Calculated properties

compound & symmetry & system & functional & remark & result \\
\hline
the reaction HCOOH* → COOH* + H* on Ir(211) precovered with 1.6 (EtCp) per nm² & - & 1.82 nm² cell & RPBE//rev-vdW-DF2 & the clean surface's cell may differ in width; the clean surface's value is doubtful & energy of the transition state less that on the clean surface, both relative to the gas 0.27 eV \\
Si–O bond rupture in SiF₃-OH on reaction with H₃PO₄ in aqueous medium & - & 3 further explicit waters, etchant at 1 mol/L, associative path & ωB97M-V/SMD//B3LYP-D4 & this method missed its lab check & Gibbs energy of the reactant complex relative to the separated reactants (25 °C) 15.0 kJ/mol; Gibbs energy of the first intermediate relative to the separated reactants (adduct, 25 °C) 12.6 kJ/mol; Gibbs energy of the second transition state relative to the separated reactants (H transfer, 25 °C) 27.3 kJ/mol; Gibbs energy of the second intermediate relative to the separated reactants (adduct, 25 °C) 21.2 kJ/mol; Gibbs energy of the product complex relative to the separated reactants (25 °C) 41.7 kJ/mol \\
amorphous InGaZnO_x (In/Ga/Zn molar ratio 5/1/6) & - & In atom (with a share of the trapped electrons; neighbours O at 2.09, 2.09, 2.20 and 2.47 Å; nearest metal Zn at 2.66 Å; 1.92 Å from the defect) at an O vacancy holding one H (charge -1; as H on metal; the missing O was bonded to 2 In and 2 Zn; nearest metals Zn at 1.8 Å, In at 1.9 Å, In at 1.9 Å, Zn at 2.5 Å and Zn at 3.1 Å) & r2SCAN & not checked against measurements; a learned potential made the glass; the structure isn't a minimum in HSE06; metals trap two of the electrons, and in HSE06 such forms are almost never as stable as charge +1; without the cell's charged background, about 0.2 eV higher per unit of positive charge; with the core hole its sign may differ & initial-state In 1s binding-energy shift (relative to its element's mean in the defect-free film) 0.60 eV; initial-state In 1s binding-energy shift (relative to the same atom without the defect) 0.28 eV \\
decomposition of surface-bound SiHCl₃ to surface-bound SiCl₃ and H on Si-terminated MnP-type RhSi(011) (b < a < c) bearing a Rh precoverage of 20.2 per nm² & - & 1.58 nm² cell & harmonic transition-state theory on optB88-vdW//rev-vdW-DF2 & the same calculation in rev-vdW-DF2 missed its lab check on clean surfaces' barriers; an adsorbed state may be short-lived; it may split as it lands; the path may rise further; only an estimate, as no saddle converged; may be too fast, as any rise to the separated fragments isn't counted; further bonds break past the saddle & log10 of the forward rate constant in s⁻¹ (200 °C) 10.4; log10 of the forward rate constant in s⁻¹ (300 °C) 10.8; log10 of the forward rate constant in s⁻¹ (400 °C) 11.1 \\
baddeleyite (ZrO₂) & - & interstitial O (Oᵢ), net spin 1 μB at charge +1 and 0 μB at charge 0 & HISS & one charge is never the lowest (negative U); one vibration describes it poorly; such barriers missed their lab check, and real ones can be far lower & Marcus capture barrier (electron capture at charge +1) 1.28 eV \\
O split-off from surface-bound RuO(chd) on Ru(0001), leaving Ru(chd)* and O* & - & chd: 1,3-cyclohexadiene & harmonic transition-state theory on optB88-vdW//rev-vdW-DF2 & the same calculation in rev-vdW-DF2 missed its lab check on barriers; an adsorbate's ring lies on the surface, and has nearly left its metal; the barrier may be far too high, as the path may not begin at the reactant's lowest pose & log10 of the forward rate constant in s⁻¹ (200 °C) 8.8; log10 of the forward rate constant in s⁻¹ (300 °C) 9.6; log10 of the forward rate constant in s⁻¹ (400 °C) 10.3 \\
tetragonal HfO₂:Ca,Mo (P42/nmc, 3.12% Ca and 3.12% Mo relative to all cations) & - & stress-free, one quasi-random Hf30CaMoO64 cell & r2SCAN+rVV10 & this method missed its lab check; linear only in small fields & mean static permittivity (at fixed strain) 45.2; lowest principal static permittivity (at fixed strain) 19.9; middle principal static permittivity (at fixed strain) 55.1; highest principal static permittivity (at fixed strain) 60.5 \\
polar orthorhombic HfO₂ & Pca2₁ & Y–C defect pair (YHf–CO), charge -1, at a 4-fold site of O, C1 symmetry, local vibrational mode: the only one, an asymmetric Hf-C-Hf stretch & r2SCAN & its lab check passed, but had no case like this & isotope shift of the harmonic wavenumber (¹³C in place of ¹²C at the defect's C) -28.3 cm-1 \\